Calculated properties

| Compound | Symmetry | System | Theory | Remark | Specific surface energy [J/m2] |
|---|---|---|---|---|---|
| (1 1 0)-oriented FeB-type ZrGe surface | - | 6.8 Å thick film | DFT (r2SCAN) | - | 1.5 |
| (1 0 0)-oriented CsNaHgTe2 surface | I-4m2 | 7.1 Å thick film | DFT (PBEsol) | - | 0.3 |
| (1 0 0)-oriented UOS surface | P4/nmm | 5.6 Å thick film | DFT (PBEsol) | - | 1.1 |
| (10-10)-oriented YbNiAl surface | P-62m | 5.7 Å thick film | DFT (r2SCAN) | doubtful | 1.4 |
| WCo5 | P-62m | (10-10) surface, 7.5 Å film | DFT (r2SCAN) | doubtful | 2.7 |
| (11-20)-oriented 15R-ZnS surface | R3m | 3.8 Å thick film | DFT (r2SCAN) | - | 0.4 |
| (10-10)-oriented Ti2FeAl3 surface | P63/mmc | 8.7 Å thick film | DFT (PBEsol) | - | 1.8 |
| (0 1 0)-oriented orthorhombic IrSi surface | - | 6.5 Å thick film | DFT (r2SCAN) | - | 2.0 |
| (0 0 1)-oriented Cu3ZnAl2 surface | Imma | 6.3 Å thick film | DFT (PBEsol) | - | 1.2 |
| (0001)-oriented Pt3In surface | P63/mmc | 6.9 Å thick film | WC | doubtful: it includes the strain energy of another functional's geometry | 1.6 |
| Hf4Ru5Sn | P4/mmm | (101) surface, 9.5 Å film | DFT (r2SCAN) | - | 2.8 |
| (11-20)-oriented MgZn2O3 surface | P-3m1 | 7.5 Å thick film | hybrid DFT (HSE06) | - | 1.9 |
| (1 0 0)-oriented Ti2WB2 surface | P4/mbm | 12.0 Å thick film | TM | doubtful: it includes the strain energy of another functional's geometry | 3.9 |
| Ni3Cu7 | C2/m | (010) surface, 3.5 Å film | EAM (force field) | - | 2.5 |
| Rh3Cu | P-6m2 | (11-20) surface, 5.3 Å film | DFT (PBEsol) | - | 2.7 |
| MnAlSi | Pnma | (010) surface, 4.5 Å film | DFT (PBEsol) | doubtful | 2.6 |